Calculated properties

Q: What does ωB97M-V//ωB97X-D3(BJ) give for BCl3 + SiH(CH3)3 → BHCl2 + SiCl(CH3)3 (gas-phase ligand exchange)?
A: The Eckart κ(T) for the highest transition state at T = 100 °C is 1, the Eckart κ(T) for the highest transition state at T = 200 °C is 1, the Eckart κ(T) for the highest transition state at T = 300 °C is 1 and the Eckart κ(T) for the highest transition state at T = 400 °C is 1.

Q: What does ωB97M-V//ωB97X-D3(BJ) give for the abstraction reaction RhCl(PF3)2 + SiH3 → Rh(PF3)2 + SiH3Cl in the gas phase?
A: The Eckart κ(T) for the highest transition state at T = 100 °C is 1, the Eckart κ(T) for the highest transition state at T = 200 °C is 1, the Eckart κ(T) for the highest transition state at T = 300 °C is 1 and the Eckart κ(T) for the highest transition state at T = 400 °C is 1.

Q: What does ωB97M-V//ωB97X-D3(BJ) give for the gas-phase reaction Hf(N(CH3)2)3Cp + HOSiH2OSiH2OH → Hf(OSiH2OSiH2OH)(N(CH3)2)2Cp + HN(CH3)2 (second reactant: a molecular model of a pair of neighbouring silanols; surface modeled: silica)?
A: The Eckart κ(T) for the highest transition state at T = 100 °C is 1, the Eckart κ(T) for the highest transition state at T = 200 °C is 1, the Eckart κ(T) for the highest transition state at T = 300 °C is 1 and the Eckart κ(T) for the highest transition state at T = 400 °C is 1.

Q: What does ωB97M-V//ωB97X-D3(BJ) give for the gas-phase ligand exchange Cu(acac)2 + Zn(C2H5)2 → Cu(C2H5)(acac) + Zn(C2H5)(acac) (acac: acetylacetonate)?
A: The Eckart κ(T) for the highest transition state at T = 100 °C is 1, the Eckart κ(T) for the highest transition state at T = 200 °C is 1, the Eckart κ(T) for the highest transition state at T = 300 °C is 1 and the Eckart κ(T) for the highest transition state at T = 400 °C is 1.

Q: What does ωB97M-V//ωB97X-D3(BJ) give for the gas-phase reaction MoF5 + HI → MoF4I + HF?
A: The Eckart κ(T) for the highest transition state at T = 100 °C is 1.6, the Eckart κ(T) for the highest transition state at T = 200 °C is 1.3, the Eckart κ(T) for the highest transition state at T = 300 °C is 1.2 and the Eckart κ(T) for the highest transition state at T = 400 °C is 1.2.

Q: What does ωB97M-V//ωB97X-D3(BJ) give for the gas-phase reaction between SiCl(CH3)3 and SiCl2 yielding the insertion product CH3SiCl(CH3)SiCl2CH3?
A: The Eckart κ(T) for the highest transition state at T = 100 °C is 1.1, the Eckart κ(T) for the highest transition state at T = 200 °C is 1, the Eckart κ(T) for the highest transition state at T = 300 °C is 1 and the Eckart κ(T) for the highest transition state at T = 400 °C is 1.

Task: estimate the ωB97M-V//ωB97X-D3(BJ) result for the gas-phase abstraction pathway from MoCl4 + H to MoCl3 + HCl.
Answer: Eckart κ(T) for the highest transition state at T = 100 °C 1, Eckart κ(T) for the highest transition state at T = 200 °C 1, Eckart κ(T) for the highest transition state at T = 300 °C 1 and Eckart κ(T) for the highest transition state at T = 400 °C 1

Task: estimate the ωB97M-V//ωB97X-D3(BJ) result for the gas-phase ligand exchange Ga(CH3)3 + TiCl4 → Ga(CH3)2Cl + Ti(CH3)Cl3.
Answer: Eckart κ(T) for the highest transition state at T = 100 °C 1, Eckart κ(T) for the highest transition state at T = 200 °C 1, Eckart κ(T) for the highest transition state at T = 300 °C 1 and Eckart κ(T) for the highest transition state at T = 400 °C 1

Q: What does ωB97M-V//ωB97X-D3(BJ) give for the gas-phase abstraction pathway from SiHF3 + H to SiF3 + H2?
A: The Eckart κ(T) for the highest transition state at T = 100 °C is 3.4, the Eckart κ(T) for the highest transition state at T = 200 °C is 2.1, the Eckart κ(T) for the highest transition state at T = 300 °C is 1.7 and the Eckart κ(T) for the highest transition state at T = 400 °C is 1.5.

Task: estimate the ωB97M-V//ωB97X-D3(BJ) result for the gas-phase reaction Hf(CH3O)3Cp + SiH3OH → Hf(OSiH3)(CH3O)3 + CpH (second reactant: a molecular model of a lone silanol, in its smallest model; surface modeled: silica).
Answer: Eckart κ(T) for the highest transition state at T = 100 °C 2.7, Eckart κ(T) for the highest transition state at T = 200 °C 1.8, Eckart κ(T) for the highest transition state at T = 300 °C 1.5 and Eckart κ(T) for the highest transition state at T = 400 °C 1.3

Task: estimate the ωB97M-V//ωB97X-D3(BJ) result for the gas-phase abstraction Ru(cymene)(chd) + H → Ru(cyclo[CH2CHCHCHCHCH])(cymene) + H2 (chd: 1,3-cyclohexadiene, cymene: p-cymene).
Answer: Eckart κ(T) for the highest transition state at T = 100 °C 2.2, Eckart κ(T) for the highest transition state at T = 200 °C 1.7, Eckart κ(T) for the highest transition state at T = 300 °C 1.4 and Eckart κ(T) for the highest transition state at T = 400 °C 1.3

Q: What does ωB97M-V//ωB97X-D3(BJ) give for the gas-phase addition reaction of MoOCl4 with N2H4 giving Mo(NH2NH)(OH)Cl4?
A: The Eckart κ(T) for the highest transition state at T = 100 °C is 7.9, the Eckart κ(T) for the highest transition state at T = 200 °C is 3.3, the Eckart κ(T) for the highest transition state at T = 300 °C is 2.2 and the Eckart κ(T) for the highest transition state at T = 400 °C is 1.8.